Simulation summary

Fe8Al3 (R-3m) by r2SCAN meta-GGA → magnetic moment 1.77 μB/atom
ordered Sr$_{1.5}$Ca$_{0.5}$NCl (Cm) by optB86b-vdW → magnetic moment 0.00 μB/atom
Sb (Im-3m) by r²SCAN+rVV10 → magnetic moment 0.00 μB/atom
yttrium bismuth telluride YBiTe$_3$ (R3m) by HSE06+D3 → magnetic moment 0.00 μB/atom
intermetallic SrIrBe (P4/nmm) by vdW-DF3-opt2 → magnetic moment 0.00 μB/atom
indium telluride InTe (Fm$\bar{3}$m) by DFT (PBEsol) → magnetic moment 0.00 μB/atom
As$_4$CdGa$_4$S (R3m) by HSE06 hybrid DFT → magnetic moment 0.00 μB/atom
intermetallic Ca$_{11}$Cd$_4$In$_9$ (Cmmm) by r2SCAN meta-GGA → magnetic moment 0.00 μB/atom
TbSnTe (P4/nmm) by r2SCAN meta-GGA (remark: 4f moments left out) → magnetic moment 0.00 μB/atom
lithium cerium phosphide Li$_2$CeP$_2$ (P$\bar{3}$m1) by r²SCAN+rVV10 → magnetic moment 0.00 μB/atom
mercury zinc sulfide HgZn$_2$S$_3$ (Fdd2) by r²SCANh → magnetic moment 0.00 μB/atom
paraelectric LiNbO$_3$ by B3LYP → magnetic moment 0.00 μB/atom
GaMgNO (Pca2$_1$) by HSE06 hybrid DFT → magnetic moment 0.00 μB/atom
calcium bismuth telluride CaBi$_2$Te$_4$ (R$\bar{3}$m) by HSEsol → magnetic moment 0.00 μB/atom
lanthanum molybdenum nitride La$_3$Mo$_2$N$_6$ (I4/mmm) by r2SCAN meta-GGA → magnetic moment 0.00 μB/atom
AgIn$_2$SbTe$_2$ (I$\bar{4}$m2) by r²SCAN+rVV10 → magnetic moment 0.00 μB/atom